Simulation summary

According to RPBE//rev-vdW-DF2, CHNH_ads → HCN_ads + H_ads on silicon-terminated CoSi2(111) has an ETS − EIS, with the adsorbed reactant as initial state of 1.45 eV.

At the rev-vdW-DF2 level, the reaction WOI* → WO* + I* on W(110) (remark: this method missed its lab check; the top lies below the separated reactants or products) shows an ETS − EIS, with the adsorbed reactant as initial state of 0.26 eV.

According to optB88-vdW//rev-vdW-DF2, the reaction MoCpCl* → MoCl* + (Cp)* on Mo(110) (remark: the same calculation in rev-vdW-DF2 missed its lab check) has an ETS − EIS, with the adsorbed reactant as initial state of 0.40 eV.

According to r2SCAN+rVV10//rev-vdW-DF2, SiH(CH3)3(a) → Si(CH3)3(a) + H(a) on the Ru(0001) facet (remark: the same calculation in rev-vdW-DF2 missed its lab check; it probably has a faster way to split; the saddle is mainly another motion than the bond's breaking) has an ETS − EIS, with the adsorbed reactant as initial state of 0.17 eV and an ETS relative to the gas-phase reactant of -0.41 eV.